Calculated properties

formula	symmetry	functional	static k value
HgCd2Te2Se	Cmc21	r²SCAN and r²SCAN+rVV10	13.2
BiLuO3	C2/c, #15	r²SCAN	25.8
BiY3O7	Cmcm, #63	r²SCAN	21.4
AlScCa2S5	Cmc21, #36	r²SCAN	15.4
Sn2Ca5As6	Pbam, #55	r²SCAN and r²SCAN+rVV10	19.4
ZnYF5	C2/c, #15	r²SCAN	8.1
LaCaSrSbO6	Pc, #7	r²SCAN	16.9
SnBa2O2Se2	I4/mmm, #139	r²SCAN	20.3